Calculated properties

At the r2SCAN+U+rVV10 level, monoclinic C4H8CuN2O6 (space group P21/c, monoclinic) shows a total magnetic moment per atom of 0.0 μB per atom. According to r²SCAN, orthorhombic Rh3PdSb2 (space group Pmc21, orthorhombic) has a volume per atom of 17 Å³ per atom. At the r²SCAN level, rhombohedral Bi6WO12 (space group R-3, rhombohedral) shows a calculated ∂E_g/∂(ln V) of 3.12 eV and a calculated volume deformation potential of the minimum direct band gap of 1.79 eV. According to r²SCAN, Ti2MnCo (space group Fm-3m) has a formation energy from the elements of -0.3 eV atom⁻¹. According to r2SCAN+rVV10, RbTl2BiBr6 (space group R3) has a number of electrons in occupied 4p states per Rb atom of 6.0, a centroid of the occupied Rb 4p PDOS (E_VBM = 0) of -9.43 eV, a number of electrons in occupied 6s states per Tl atom of 2.0, a centroid of the occupied Tl 6s PDOS (E_VBM = 0) of -3.26 eV, a number of electrons in occupied 6p states per Tl atom of 0.8 and a number of electrons in occupied 6s states per Bi atom of 2.0. At the r2SCAN+rVV10 level, monoclinic BaLaSb2Te6 (space group P21/c, monoclinic) shows a zz component of the Ba electric-field-gradient tensor in its principal axis system of 4.61 ×10²¹ V/m², an asymmetry parameter of the electric field gradient at Ba of 0.42, a Ba quadrupolar coupling magnitude of 26.3 MHz, a position of the highest-frequency peak in the barium NQR spectrum of 13.5 MHz, a zz component of the La electric-field-gradient tensor in its principal axis system of -3.35 ×10²¹ V/m² and an asymmetry parameter of the electric field gradient at La of 0.73. According to r²SCAN, tetragonal MgAu14Ga (space group P4/mmm, tetragonal) has a formation energy from the elements of -0.1 eV atom⁻¹. According to HSE06, RbGa2P5O16 (space group Pc) has a calculated electronic band gap of 6.7 eV.